CuYP₂ [I-4m2, tetragonal] by GGA-PBEsol (remark: doubtful) -> average vF 4.535 10⁵ m/s
Zn₂AgZr [P4/mmm, tetragonal] by LAK (remark: doubtful) -> average vF 3.873 10⁵ m/s
PdCa₂ [I4/mmm, tetragonal] by GGA-PBEsol -> average vF 4.624 10⁵ m/s, shear modulus (VRH average) 17.25 GPa, polycrystalline Young's modulus (Hill) 43.88 GPa, stiffness matrix element C11 72.80 GPa, stiffness matrix element C12 16.91 GPa, stiffness matrix element C13 18.30 GPa
GaPdCaBa [R3m, rhombohedral] by r²SCAN (remark: doubtful) -> average vF 3.023 10⁵ m/s
AlAg₃ [Pmm2, orthorhombic], using the Ag₃In cell parameters by r²SCAN (remark: doubtful: the cells may differ in a second way, such as a distortion that only some of them made, so their differences needn't come from the stated change) -> average vF 9.390 10⁵ m/s, direction-averaged Drude plasma frequency 7.702 eV, ρ0λ averaged over transport directions 10.23 10⁻¹⁶ Ω m²
InFeZr₂ [P4/mmm, tetragonal] by GGA-PBEsol (remark: doubtful) -> average vF 2.842 10⁵ m/s
TiSi [P4/mmm], on the lattice of TiAl by OFR2 (remark: doubtful) -> average vF 4.244 10⁵ m/s
LaBa [P-3m1, trigonal] by r²SCAN (remark: doubtful) -> average vF 2.176 10⁵ m/s
SrGe₂Bi [P4/mmm, tetragonal] by LAK (remark: doubtful) -> average vF 5.724 10⁵ m/s
Sr2Ag [I4/mmm] by r²SCAN -> average vF 4.289 10⁵ m/s, direction-averaged Drude plasma frequency 4.135 eV, in-plane Drude plasma frequency 4.054 eV, c-axis unscreened plasma energy 4.294 eV, ρ0λ averaged over transport directions 17.07 10⁻¹⁶ Ω m², ρλ perpendicular to the c-axis 16.75 10⁻¹⁶ Ω m²
L12 TiPd3 [Pm-3m], +1.5% biaxial strain in the (111) plane, other dimensions held by r²SCAN -> average vF 2.163 10⁵ m/s, energy difference ΔE with respect to the unstrained lattice 9.308 meV per atom, average in-plane normal stress (+ tensile, − compressive) 6.455 GPa
WCo [Pm-3m, cubic] by SCAN (remark: not the ground state; doubtful) -> average vF 5.067 10⁵ m/s
NbTaAl2 [Cmmm] by r²SCAN (remark: doubtful) -> average vF 4.941 10⁵ m/s
ScHfCuZn [P4mm] by r²SCAN (remark: doubtful) -> average vF 2.332 10⁵ m/s
AgPtCd₂ [P4/mmm, tetragonal] by r²SCAN (remark: doubtful) -> average vF 9.864 10⁵ m/s
ZnRh2In [Fm-3m] by GGA-PBEsol (remark: doubtful) -> average vF 6.729 10⁵ m/s
Cu₂ZrCa [P4/mmm, tetragonal] by LDA (VWN) (remark: doubtful) -> average vF 2.844 10⁵ m/s
NiAs-type ScTe, uniaxially strained by +2% along [1-100], zero transverse strain by DFT-LDA (remark: doubtful) -> average vF 3.061 10⁵ m/s
MgZr₃ [Pmmm, orthorhombic], using the Zr₃Zn cell parameters by r²SCAN (remark: doubtful) -> average vF 3.126 10⁵ m/s
Ga₃Rh [Pm-3m, cubic] by SCAN (remark: doubtful) -> average vF 4.321 10⁵ m/s
PdAu [I4₁/amd, tetragonal] by GGA-PBEsol (remark: doubtful) -> average vF 3.124 10⁵ m/s
Bi₂SnPd [Cmmm, orthorhombic], using the PdSnSb₂ cell parameters by HSE (remark: doubtful) -> average vF 8.979 10⁵ m/s
AlCu₂Ta [P4/mmm, tetragonal], using the TaCo₂Al cell parameters by r²SCAN -> average vF 6.454 10⁵ m/s
Cu2GaSi [P4/mmm] by r²SCAN (remark: doubtful) -> average vF 9.182 10⁵ m/s
InPdNi₂ [P4/mmm, tetragonal], using the Ni₂AuIn cell parameters by SCAN (remark: doubtful) -> average vF 3.057 10⁵ m/s
ZnNb₂Sc [P4/mmm, tetragonal] by HISS (remark: doubtful) -> average vF 3.551 10⁵ m/s
AuVTi₂ [P4/mmm, tetragonal] by rSCAN -> average vF 3.360 10⁵ m/s
TaSb2 [I4/mmm], on the lattice of HfSb2 by LAK (remark: doubtful) -> average vF 7.386 10⁵ m/s
CaBa₃ [P4/mmm, tetragonal], using the Ba₃Sr cell parameters by HSE -> average vF 2.002 10⁵ m/s
GaCuSr₂ [R3m, rhombohedral] by HSE (remark: doubtful) -> average vF 3.758 10⁵ m/s
GaAgSc₂ [Fm-3m, cubic] by WC -> average vF 2.600 10⁵ m/s
AgPtZn₂ [P4/mmm, tetragonal] by WC (remark: doubtful) -> average vF 9.924 10⁵ m/s